Computed values

Q: What does DFT-r2SCAN give for YLiS2 (0001) (R-3m)?
A: The surface energy σ is 0.37 J/m2.

Task: estimate the DFT-r2SCAN result for Ti7La4Pb4O24 (110) (I4/mmm).
Answer: surface energy σ 1.23 J/m2

Task: estimate the r²SCAN+rVV10 result for MgAg2Te2 (011) (Fdd2).
Answer: surface energy σ 0.33 J/m2

Task: estimate the DFT-r2SCAN result for Sn2Mg6Sr3Si3 (11-23) (P6_3/m).
Answer: surface energy σ 0.76 J/m2

Q: What does DFT-r2SCAN give for the (10-11) surface of Ti4GeN3 (P63/mmc)?
A: The surface energy σ is 1.84 J/m2.

Task: estimate the DFT-r2SCAN result for YGeO6As (11-1) (P2_1/m).
Answer: surface energy σ 0.81 J/m2

Q: What does DFT-r2SCAN give for Y4Ba3O9 (10-12) (P6_322)?
A: The surface energy σ is 1.03 J/m2.

Q: What does r²SCAN+rVV10 give for IrBaCs2 (021) (Cmcm)?
A: The surface energy σ is 0.19 J/m2.

Q: What does DFT-r2SCAN give for Al5CuO8 (100) (F-43m) (remark: may be polar)?
A: The surface energy σ is 1.19 J/m2.

Q: What does DFT-r2SCAN give for Ga2LiCsSe2Cl4 (310) (P1) (remark: perhaps lowered by a distortion)?
A: The surface energy σ is 0.17 J/m2.

Q: What does r²SCAN+rVV10 give for beryllium diiodide (110) (Ibam)?
A: The surface energy σ is 0.11 J/m2.

Task: estimate the r²SCAN+rVV10 result for GeTe4 (312) (I-42d) (remark: may be polar).
Answer: surface energy σ 0.33 J/m2